compound, symmetry, case, theory, remark, result
Y2CoCu, Amm2, -, r2SCAN+SOC, -, MAE per unit volume 0.16 MJ/m³; magnetocrystalline energy 0.085 meV per magnetic atom
triclinic BaIrO4, "P-1, #2", -, r²SCAN, -, absolute value of eQV_zz/h at the iridium nucleus 528 MHz; maximum iridium nuclear quadrupole resonance (NQR) frequency 295 MHz
Ti3Co2Au, P4/mmm, 197Au Mössbauer spectrum, r²SCAN, -, Mössbauer quadrupole splitting of gold -1.22 mm/s; gold electric field gradient (V_zz) -11.5 ×10²¹ V/m²; EFG asymmetry parameter η at the Au site 0.00
monoclinic C8H12Cl3N5Os, "C2/c, #15", -, r2SCAN+rVV10, -, osmium electric field gradient (V_zz) 38.4 ×10²¹ V/m²; EFG asymmetry parameter η at the Os site 0.77; absolute value of eQV_zz/h at the osmium nucleus 799 MHz; maximum osmium nuclear quadrupole resonance (NQR) frequency 437 MHz
Tm2S3, R-3c, -, r²SCAN, -, polaron mass for holes 1.5 m_0
V2RuIr, Cmcm, -, r²SCAN, -, ruthenium electric field gradient (V_zz) -1.96 ×10²¹ V/m²
ZnInON, Pmc21, -, r²SCAN, -, √⟨u_a²⟩ of O at 298 K 0.088 Å; b-axis RMS displacement of O at 298 K 0.082 Å; u_rms of O along c at 298 K 0.084 Å; b-axis RMS displacement of N at 298 K 0.085 Å; u_rms of N along c at 298 K 0.081 Å
triclinic Cu2WO4, "P-1, #2", "Nb at the W position, 2i, frac. coords. 0.35 0.64 0.77, growth conditions minimizing the defect's E_form", r2SCAN with HSE06 band edges, further charges may be stable, ΔH_f (E_F = E_VBM + E_g/2) -0.09 eV
glassy Y40O60 (at.%), -, O vacancy, HSE, this method missed its lab check; a learned potential made the glass, "standard deviation over sites of the vertical charge transition level above the VBM, charge -1 to 0 0.39 eV"
cubic Laves phase PuRh2, -, -, r²SCAN, -, interband contribution to ε_2 at 3 eV 18; interband contribution to ε_2 at 5 eV 9.1
trigonal CdGeIrO6, "P-31c, #163", -, r²SCAN, -, calculated band gap 0.51 eV
CaZnSi, P63/mmc, -, r2SCAN+SOC, "The undoped crystal's own electrons and holes change the coefficient by 10 μV/K or more up to 10²⁰ per cm³ at 300 K, up to 10²⁰ at 600 K and up to 10²⁰ at 900 K, and the second set's often at heavier doping and lower temperature too. Those values, of which some even have their sign reversed, hang on the overlap, and on giving electrons and holes the same relaxation time. r2SCAN can close a real gap. HSE06 gives these bands no gap", "thermopower S (undoped, a direction, 300 K) -2 μV/K"
tetragonal TiCo2Pd, "P4/mmm, #123", -, r2SCAN+SOC, -, MAE per unit volume 0.62 MJ/m³; magnetocrystalline energy 0.099 meV per magnetic atom; μ₀H_K 3.7 T; κ (magnetic hardness) 2.11; upper bound on (BH)_max 34 kJ/m³
tetragonal Rb5LiO2Te, "P4/mmm, #123", "O-on-Te antisite defect, optimal growth conditions for forming the defect", r2SCAN+rVV10 with HSE06 band edges, -, "formation energy (charge +1, Fermi level at VBM) 0.43 eV; formation energy (charge 0, Fermi level at VBM) 1.04 eV"
monoclinic TiPd6Au2, "C2/m, #12", -, r²SCAN, -, gold electric field gradient (V_zz) -10.2 ×10²¹ V/m²; EFG asymmetry parameter η at the Au site 0.04
orthorhombic InAlS3, "Cmc21, #36", -, r2SCAN+rVV10 and r2SCAN, -, polaron mass for holes 1.7 m_0
rhombohedral FeCo4, "R-3m, #166", -, r2SCAN+SOC, -, MAE per unit volume -0.40 MJ/m³; magnetocrystalline energy -0.028 meV per magnetic atom
LaSeF, P63/mmc, -, r2SCAN+SOC, -, intrinsic carrier concentration n_i at T = 900 K 2.5e+14 cm^-3
monoclinic Ca3Sm2PuN6, "C2/m, #12", -, r²SCAN, -, formation energy per atom including spin-orbit coupling -1.449 eV per atom
orthorhombic Ag3AuTe2, "Ibam, #72", 197Au Mössbauer spectroscopy, r2SCAN+rVV10, -, Mössbauer quadrupole splitting of gold -3.35 mm/s; gold electric field gradient (V_zz) -31.4 ×10²¹ V/m²; EFG asymmetry parameter η at the Au site 0.19
Ca2IrPt3Ga4, P-4m2, -, r²SCAN, -, absolute value of eQV_zz/h at the iridium nucleus 328 MHz; maximum iridium nuclear quadrupole resonance (NQR) frequency 164 MHz
orthorhombic CrRhO4, "Cmmm, #65", -, r²SCAN, -, spin-wave bandwidth 231 meV; spin-wave stiffness 735 meV Å²; micromagnetic exchange constant 5.4 pJ/m
monoclinic Bi2Se3O10 (110) contacted by tetragonal TiAl (101), -, -, r2SCAN+rVV10 with HSE06 band edges, this method failed a lab check: a barrier's change between two metals on one substrate, φ_Bn 1.37 eV
monoclinic KPbFeOF6, "P21/m, #11", -, r2SCAN+U, -, Fe 3d orbital occupancy per atom 5.5; DOS-weighted average of E − E_VBM over occupied Fe 3d states -5.55 eV; O 2p orbital occupancy per atom 3.7; DOS-weighted average of E − E_VBM over occupied O 2p states -4.95 eV; F 2p orbital occupancy per atom 5.7; DOS-weighted average of E − E_VBM over occupied F 2p states -2.62 eV